Ta2K3S11 (C2/c), (100) face, terminated by K over S and S, from the bulk band edges | hybrid DFT (HSE06) | electron affinity (EA): 2.48 eV
WLu6O12 (R-3), oxygen-site fluorine, 18f position, fractional coordinates 0.03, 0.22, 0.4, synthesis conditions most favouring the defect | r²SCAN with HSE06 band edges | defect formation energy of the +1 charge state for E_F at the valence band edge: -2.80 eV | defect formation energy of the 0 charge state for E_F at the valence band edge: 0.71 eV
RuAsSe (P21), selenium-site fluorine, site 2a: 0.35 0.88 0.88 | hybrid DFT (HSE06) | (+/0) thermodynamic transition level above the valence band edge: 0.77 eV | (+/0) thermodynamic transition level below the conduction band edge: 0.92 eV | (0/-) thermodynamic transition level above the valence band edge: 1.00 eV | (0/-) thermodynamic transition level below the conduction band edge: 0.69 eV
CHKN2 (P212121), (001) face, terminated by H over CNH | r²SCAN+rVV10 | surface relaxation Δz of the outer H atoms (relative to the slab center, outward positive): 0.68 angstrom
BiBaSbO6 (P-31c), interstitial hydrogen | hybrid DFT (HSE06) (remark: further charges may be stable) | (+/0) thermodynamic transition level above the valence band edge: 2.73 eV | (+/0) thermodynamic transition level below the conduction band edge: 0.62 eV | (0/-) thermodynamic transition level above the valence band edge: 2.87 eV | (0/-) thermodynamic transition level below the conduction band edge: 0.49 eV
ramanite-(Cs) (CsB5O6(OH)4·2H2O) | r²SCAN+rVV10 | distance between the nearest hydrogen and oxygen atoms: 0.98 angstrom | distance between the nearest boron and oxygen atoms: 1.35 angstrom | distance between the nearest cesium and oxygen atoms: 3.06 angstrom
CdHoCsTe3 (Cmcm), cadmium-site indium | DD-RSH-CAM (remark: 4f levels left out) | (+/-) thermodynamic transition level above the valence band edge: 1.99 eV | (+/-) thermodynamic transition level below the conduction band edge: 0.56 eV
InGaZnO4 (P2/m), Mg on Zn's site next to interstitial F, an ordered alloy | PBE0 (remark: Mg_Zn–F_i can rearrange into a lower defect) | (0/-) thermodynamic transition level above the valence band edge: 1.28 eV
Mo0.125In0.875P (F-43m), substitutionally disordered alloy | r²SCAN+rVV10 | mean nearest-neighbour In–P distance: 2.55 angstrom | mean nearest-neighbour Mo–P distance: 2.38 angstrom
HfO2 (Pca21), hafnium-site lanthanum | DFT (r2SCAN) (remark: the host may rearrange around La_Hf(+1)) | (+/0) thermodynamic transition level above the valence band edge: 0.00 eV
AuCoF6 (P-1), (-212) face, terminated by a half-occupied layer of F over a half-occupied layer of F and F, from the bulk band edges | hybrid DFT (HSE06) | electron affinity (EA): 7.31 eV
tetragonal double perovskite WZnSr2O6, (100) face, terminated by O over O | DFT (r2SCAN) | position of filled surface states above the valence band edge: 0.46 eV | average surface stress (f_xx + f_yy)/2 (positive in tension): 0.8 N/m
AlMnRh2 (Fm-3m), neutral rhodium vacancy, μ_Rh at the Rh-rich limit | DFT (r2SCAN) | formation energy of the unrelaxed defect: 2.16 eV | change in net magnetisation: 0.0 μB
GaInCuAgTe4 (I-4), gallium-site magnesium | r²SCAN+rVV10 with HSE06 band edges | (0/-) thermodynamic transition level above the valence band edge: 0.03 eV | (0/-) thermodynamic transition level below the conduction band edge: 1.08 eV
Ni0.375Mg0.625S (Fm-3m), substitutionally disordered alloy | DFT (r2SCAN) | mean absolute spin magnetic moment within Ni atomic spheres: 1.42 μB
BiLuO2 (R-3m), (10-11) face, terminated by a half-occupied layer of Bi over O | DFT (r2SCAN) | surface energy: 1.05 J/m²